[PBEsol on HSE06 geometries] β-Ga₂O₃, lithium-sulfur pair (Li_Ga–S_O), charge +1, spin 1/2, on the Ga site with 4 O at a mean 1.84 Å and the O site with 3 Ga at a mean 1.91 Å, about C1 symmetry, nucleus: S with 1 O at 1.59 Å, 1 Ga at 2.38 Å and 1 Li at 2.47 Å, part of the defect and with the most spin (remark: this charge is never the stable one): ³³S NQCC = 41.9 MHz, spin density integrated over the atom's Voronoi cell = 0.575 electrons
[HSE06-D3(BJ)//r2SCAN+rVV10] chlorinated monoclinic HfO₂(1̄11) surface at a Cl coverage of 9.2 nm⁻², reaction Hf* + 4 Cl* + 4 iPrOH(g) → Hf vacancy + Hf(OiPr)4(g) + 4 HCl(g) at a top Hf atom (originally bonded to 4 O and 3 Cl), surface unit cell of 1.31 nm² (remark: r2SCAN+rVV10 missed its lab check on which materials etch; includes the strain of a crowded layer; may include a rearrangement of the surface): overall ΔE per removed atom = 2.92 eV
[PBEsol on HSE06 geometries] Ga-terminated GaAs(001)/Al₂O₃ heterostructure, Ga dangling bond (backed by two As and one O) (charge -1; 0.1 Å into the GaAs from the interface; nearest its centre are Ga at 0.0 Å, O at 2.1 Å and As at 2.6 Å) in a stack (remark: atoms' shifts narrowly missed their lab check; one small model of the interface): defect-induced initial-state Ga 2p core-level shift for one atom 0.0 Å from the defect center = -0.98 eV, defect-induced initial-state O 1s core-level shift for one atom 2.1 Å from the defect center = -0.77 eV, defect-induced initial-state As 3d core-level shift for one atom 2.6 Å from the defect center = -0.46 eV, defect-induced initial-state As 3d core-level shift for one atom 2.7 Å from the defect center = -0.48 eV, defect-induced initial-state Al 2p core-level shift for one atom 3.0 Å from the defect center = -0.38 eV, defect-induced initial-state O 1s core-level shift for one atom 3.2 Å from the defect center = -0.17 eV
[optB88-vdW on rev-vdW-DF2 geometries] hydroxylated α-Al₂O₃(11̄02) with 4.1 terminal and 4.1 bridging OH per nm², ordered monolayer of the aminosilane C10H17NSi (O-H* + R-SiMe2(NMe2) → O-SiMe2R* + HNMe2, R = phenyl), Γ = 2.74 molecules nm⁻², 2/cell (remark: not checked against measurements): reaction energy per molecule relative to the uncoated surface and gas-phase molecules (negative = favorable) = -1.28 eV
[HSE06 ΔSCF on r2SCAN+rVV10 geometries] hydroxylated wurtzite ZnO(0001) (5.6 bridging OH/nm²), Zn atom (in HOZn; bonded to O, and to 2 O of the surface) of the adsorbed product of the step O-ZnEt* + OH → O-Zn(OH)* + Et (earlier: ZnEt2 binds at O-H and loses Et as C2H6), surface coverage 0.92 nm⁻² (remark: its lab check passed, but had no case like this; the slab has an unscreened polarization field; the slab's own field lowers the top's lines by roughly 0.2 eV against the substrate's; its calibration, in a metal, may not carry over; the product may have lower forms): Zn 2p3/2 core-level binding energy (CLBE, from the surface's pre-adsorption vacuum level, aligned to one measured peak) = 1025.16 eV
[r2SCAN+rVV10] a shorted capacitor of polar (Pca21) ZrO2 (001) between W(110) electrodes, 8 cation planes thick, bcc W strained to fit the film, abrupt single-domain model, polarization counted from cubic fluorite, with 1/2 O removed for each outermost cation at its top interface, polarized away from the top interface, planes counted from the interface that the polarization points away from (remark: not checked against measurements): average atoms-in-molecules (AIM) charge per cation in cation layer 1 = 2.33 e, average atoms-in-molecules (AIM) charge per cation in cation layer 2 = 2.67 e, average atoms-in-molecules (AIM) charge per cation in cation layer 3 = 2.68 e, average atoms-in-molecules (AIM) charge per cation in cation layer 4 = 2.68 e, average atoms-in-molecules (AIM) charge per cation in cation layer 5 = 2.68 e, average atoms-in-molecules (AIM) charge per cation in cation layer 6 = 2.68 e
[PBEsol at r2SCAN's lattice] alpha-GaN, manganese-silicon pair (Mn_Ga–Si_Ga), charge +1, Cs symmetry, local vibrational mode: the 3rd highest of 8 (remark: may lie within the host's longitudinal optical band): harmonic wavenumber = 753 1/cm
[B3LYP-D4/C-PCM] the second transition state in the aqueous cleavage of the Ti-O bond of Ti(OH)F2-OTi(OH)3 (a cluster model of TiO2) by H3PO4, 3 further explicit waters, etchant at 1 mol/L, a path on which the metal first binds the new group; at this point: Ti-O forms: Ti–O distance to the leaving group = 1.793 Å, imaginary frequency (absolute value) = 102 1/cm, length of the forming Ti–O bond = 2.891 Å, forming bond–leaving group bond angle = 84 deg
[LAK on r2SCAN geometries] amorphous InGaZnO4 (cooled at 3 K/ps), O atom (bonded to 2 In, 1 Ga and 1 Zn; to 1 In, 1 Ga and 1 Zn without the defect; 3.95 Å from the defect) at an O vacancy (charge +2; the missing O was bonded to 2 In and 1 Ga; nearest metals Ga at 2.3 Å, In at 2.5 Å, Zn at 2.6 Å, In at 2.9 Å and Zn at 3.2 Å) (remark: such values missed their lab check; a learned potential made the glass; includes a lasting rearrangement of the glass): nuclear quadrupole coupling constant C_Q of ¹⁷O = -2.08 MHz
[DFT-r2SCAN] rhombohedral BaTiO3 in R3m, Cu on Ti's site (remark: the spin is unsure; this charge state isn't settled): μ_Cu in the PAW sphere at defect charge state q = -1 = 0.92 Bohr magnetons, μ_Cu in the PAW sphere at defect charge state q = -2 = 0.67 Bohr magnetons
[r2SCAN molecular dynamics] indium phosphide (InP) in F4̄3m, primary knock-on phosphorus atom, T = 0 K, N = 144 atoms, CN = 4 (In), PKA direction [-0.08 -1 -0.75], 33° off the PKA→In bond vector, impact parameter b = 0.7 Å to P 4.1 Å ahead (remark: not checked against measurements; from the kinematics of one head-on collision with a free atom): kinematic threshold energy E_th of incident H ions for any lasting lattice damage = 123 eV, kinematic threshold energy E_th of incident He ions for any lasting lattice damage = 37.0 eV, kinematic threshold energy E_th of incident B ions for any lasting lattice damage = 19.6 eV, kinematic threshold energy E_th of incident F ions for any lasting lattice damage = 15.9 eV, kinematic threshold energy E_th of incident Ar ions for any lasting lattice damage = 15.2 eV, kinematic threshold energy E_th of incident As ions for any lasting lattice damage = 18.1 eV
[DD-PBE0] hydrogen interstitial defect in a-Sn-Zn-O, Sn/Zn = 1/2, 154-atom supercell, sample 6 (remark: a learned potential made the glass; the activation energy is too high, to judge by measurements on In-Ga-Zn oxides): E_m (long-range, from the deepest site), q = +1 = 1.34 eV
[rev-vdW-DF2//r2SCAN+rVV10] Ge(110) with one H on each top Ge atom, etch step Br2(g) → Br (held as an anion, near the surface but with no covalent bond to it) + Br (on the site's own Ge and its neighbour Ge), with the surface's Ge-Ge (the named bond) parted (the first reaction of Br2 near the Ge-Ge chain bond of (*Ge)(*GeH)2GeBr), surface unit cell of 1.36 nm² (remark: not checked against measurements): initial-state adsorption energy E_ads (negative values indicate binding) = -0.41 eV, energy of reaction, separated reactants to product = 0.19 eV
[r2SCAN+rVV10] layered hexagonal (held flat) AlN with Zn on 16.7% of the cation sites and Zr on 16.7% of the cation sites, clamped to the wurtzite phase's (0001) plane at +2% biaxial strain, one quasi-random Al32Zn8Zr8N48 cell: mean Bader charge on Al atoms = 2.52 e, mean Bader charge on Zn atoms = 1.12 e, mean Bader charge on Zr atoms = 2.29 e, mean Bader charge on N atoms = -2.25 e
[DFT-r2SCAN] amorphous In-Zn-O with In:Zn = 1:3, O atom (of those within 4 Å) whose 1s level changes most at an O vacancy (charge +2) (remark: such values missed their lab check; a learned potential made the glass; some sites include a lasting rearrangement of the glass): mean absolute nuclear quadrupole coupling constant C_Q of oxygen-17 across 34 sites = 2.71 MHz, minimum absolute nuclear quadrupole coupling constant C_Q of oxygen-17 among 34 sites = 1.31 MHz, ¹⁷O NMR quadrupolar coupling magnitude abs(C_Q), highest of 34 sites = 4.96 MHz, SD (1σ) of abs(C_Q) for ¹⁷O over 34 sites = 0.80 MHz, average magnitude of C_Q = e²qQ/h for ¹⁷O over the 8 sites with a bonding environment of 2 In and 2 Zn = 2.64 MHz, average magnitude of C_Q = e²qQ/h for ¹⁷O over the 14 sites with a bonding environment of 1 In and 3 Zn = 2.38 MHz
[DFT-r2SCAN] amorphous In-Ga-Zn oxide (In:Ga:Zn = 10:1:1), O atom (bonded to 2 In and 1 Zn; 3.16 Å from the defect) at interstitial H (charge -1; as H on metal; nearest metals In at 1.7 Å, Zn at 2.2 Å, Ga at 3.0 Å, In at 3.1 Å and In at 3.5 Å) (remark: not checked against measurements; a learned potential made the glass; usually not the lowest form at this charge; includes a lasting rearrangement of the glass; without the cell's charged background, about 0.2 eV higher per unit of positive charge; with the core hole its sign may differ): initial-state O 1s core-level binding energy shift relative to the O average in the defect-free film = -0.14 eV, initial-state O 1s core-level binding energy shift relative to the same atom in the defect-free structure = -0.13 eV
[r2SCAN-D4//ωB97X-D3(BJ)] gaseous Hf(NiPr2)(OMe)3, name: (diisopropylamido)trimethoxohafnium (remark: not checked against measurements; the ion is at best metastable): electron affinity E(optimized neutral) − E(optimized anion) = -0.51 eV, VDE of the anion = 0.54 eV
[ωB97M-V//ωB97X-D3(BJ)] reactant complex of the gas-phase abstraction Cu(P(CH3)3)(acac) + NH2 → Cu(CH3C(O)CHC(CH2)O)(P(CH3)3) + NH3, doublet; acac: acetylacetonate (remark: not checked against measurements): enthalpy at 298 K with respect to the infinitely separated reactants = -105.8 kJ/mol
[rev-vdW-DF2] elementary step SiH₄* → SiH₃* + H* on the Si termination of CoSi₂(111) at 5.4 nm⁻² Co precoverage, 1.12 nm² surface supercell (remark: not checked against measurements; an adsorbed state may be short-lived; it may split as it lands): energy of reaction with all species adsorbed separately = -0.97 eV
[DFT-HSE06] nitrogen interstitial (N_i) in the vicinity of the Si(001)–SiO₂ interface (structural model 2), 1.3 Å on the Si side of interface 1, coordinated by 3 Si at charge +1 and by 3 Si at charge -1 (remark: one site in one model; a metastable level; includes a wider rearrangement of the stack; the defect moves or rebonds away from this site; this method missed its lab check): (+1/0) charge transition level above the Si VBM = 0.84 eV, trap level depth E_c − E_t for the +1/0 transition, relative to E_c of silicon = 0.28 eV, E(+1/0) − E_V, with E_V of amorphous SiO₂ = 4.61 eV, E_CBM(a-SiO₂) − ε(+1/0) = 2.87 eV, (0/-1) charge transition level above the Si VBM = 0.81 eV, trap level depth E_c − E_t for the 0/-1 transition, relative to E_c of silicon = 0.32 eV
[DFT-r2SCAN] alpha-quartz GeO2 in P3121, N on O's site next to interstitial H, charge +1, C1 symmetry, local vibrational mode: the highest of 3, mainly a stretch of N-H: harmonic wavenumber = 3250 1/cm, harmonic frequency with the defect's H replaced by D = 2377 1/cm, harmonic vibrational frequency with the defect's ¹⁴N replaced by ¹⁵N = 3243 1/cm
[LAK on r2SCAN geometries] amorphous In-Zn-O with In:Zn = 1:1, O atom (bonded to 2 In and 3 Zn; to 2 In and 2 Zn without the defect; 3.15 Å from the defect) at an O vacancy (charge +2; the missing O was bonded to 2 In and 2 Zn; nearest metals In at 2.1 Å, In at 2.2 Å, Zn at 2.4 Å, Zn at 2.7 Å and Zn at 3.3 Å) (remark: such values missed their lab check; a learned potential made the glass): nuclear quadrupole coupling constant C_Q of ¹⁷O = 3.53 MHz
[r2SCAN+rVV10//rev-vdW-DF2] atomic H adsorbed on Al/Rh-terminated RhAl(110) precovered with 8.9 CH₃ per nm², 1.01 nm² surface supercell (remark: the same calculation in rev-vdW-DF2 missed its lab check on clean surfaces): energy of formation from H₂(g) = -0.26 eV, change in adsorption energy relative to the clean surface (positive = weaker binding) = 0.34 eV
[LDA on r2SCAN+rVV10 geometries] MFM capacitor at V = 0 (film: Pca21 ZrO₂ (001), both electrodes: Cu (111)), 8 cation monolayers, single-domain state, abrupt contacts to face-centred cubic Cu strained onto the film, P defined relative to centrosymmetric cubic fluorite (remark: not checked against measurements): out-of-plane electric field E_z inside the film (negative if antiparallel to P) = 3.7 MV/cm